Calculated properties

According to r2SCAN+rVV10, tetragonal Bi<sub>4</sub>MgLa<sub>2</sub> (space group P-4m2) has a ΔH<sub>f</sub> of -0.81 eV atom⁻¹. At the r²SCAN level, orthorhombic In<sub>4</sub>Mg<sub>4</sub>La<sub>3</sub> (space group Immm) shows a ΔH<sub>f</sub> of -0.52 eV atom⁻¹. At the r2SCAN+rVV10 level, monoclinic BaLi<sub>3</sub>Sb<sub>2</sub> (space group C2/m) shows a ΔH<sub>f</sub> of -0.92 eV atom⁻¹. At the r²SCAN level, trigonal TaTiCAs (space group P-3m1) shows a ΔH<sub>f</sub> of -0.88 eV atom⁻¹. According to r2SCAN+rVV10, monoclinic AuAgBa<sub>4</sub>I<sub>2</sub> (space group P2/m) has a ΔH<sub>f</sub> of -1.05 eV atom⁻¹. According to r2SCAN+rVV10, monoclinic C<sub>10</sub>H<sub>11</sub>BrClNO<sub>3</sub> (space group P2<sub>1</sub>) has a ΔH<sub>f</sub> of -0.26 eV atom⁻¹. At the r2SCAN+rVV10 level, orthorhombic SiOF<sub>2</sub> (space group Pnna) shows a ΔH<sub>f</sub> of -3.23 eV atom⁻¹. At the r²SCAN level, Ti3CTe (space group Cmcm) shows a ΔH<sub>f</sub> of -0.77 eV atom⁻¹.